First-principles data

HSE06 gives Ca on Al's site next to a vacancy of N in wurtzite AlN (P63mc) (charge -1, spin 1/2, about C1 symmetry, nucleus: Al with 3 N at 1.88 to 1.94 Å, 3.17 Å from the atom with the most spin) (remark: the isotropic part lacks core polarization) an isotropic component of the aluminum-27 hyperfine interaction of 118 MHz and an axial part b of the aluminum-27 hyperfine interaction (A∥ = A$_{iso}$ + 2b) of 11.5 MHz.
DD-PBE0 on HSE06 geometries predicts that the complex formed by a substitutional Zr impurity at the Al site and a substitutional Zn impurity at the Al site in corundum (aluminum oxide) (charge -1, spin 1/2, about C1 symmetry, nucleus: Al with 6 O at 1.78 to 2.01 Å, 3.64 Å from the atom with the most spin) (remark: the isotropic part lacks core polarization) has an isotropic component of the aluminum-27 hyperfine interaction of 23.4 MHz and an axial part b of the aluminum-27 hyperfine interaction (A∥ = A$_{iso}$ + 2b) of 1.20 MHz.